{"formula": "Ga4TeSe3", "sg": "P21/m", "case": "neutral Se-on-Ga antisite (site 1 of 4), 32-atom cell, from the pure elements", "xc": "HSE06+D3(BJ)", "remark": "doubtful: it includes the strain energy of another functional's geometry", "defect formation energy [eV]": 2.44}
{"formula": "CaNiPt3O8", "sg": "R-3m, no. 166", "case": "neutral antisite Ni on the Pt sublattice, 26-atom supercell", "xc": "r2SCANh", "calculated widest gap near the Fermi level [eV]": 1.433, "calculated gap between filled and empty levels [eV]": 1.433, "net spin moment of the cell [μB]": 4, "largest spin moment on one atom [μB]": 1.748}